Simulation summary

We ran r2SCAN on YCuSnS3 (Pnma) and found that its average Bader volume of Y is 14.9 Å³, its average Bader volume of Cu is 12.7 Å³, its average Bader volume of Sn is 21.4 Å³ and its average Bader volume of S is 25.0 Å³.
We ran r2SCAN+rVV10 on Li3Mg5PbSb3 (R3m) and found that its average Bader volume of Li is 4.1 Å³, its average Bader volume of Mg is 8.0 Å³, its average Bader volume of Pb is 61.3 Å³ and its average Bader volume of Sb is 60.9 Å³.
When Cl6Cs2MnSn (Fm-3m, cubic) is calculated with r2SCAN+U+rVV10, the average Bader volume of Cs is 38.3 Å³, the average Bader volume of Mn is 11.1 Å³, the average Bader volume of Sn is 20.8 Å³ and the average Bader volume of Cl is 31.6 Å³.
We ran r2SCAN on SrZnOS (Pnma) and found that its average Bader volume of Sr is 18.3 Å³, its average Bader volume of Zn is 12.6 Å³, its average Bader volume of O is 16.2 Å³ and its average Bader volume of S is 30.9 Å³.